[a search for hops corrected in HSE06 (with a learned potential, which alone relaxed some or all structures)] SrCa3Mn8O16 (P1): migration barrier for Ca by vacancies along the easiest path, by HSE06 = 0.91 eV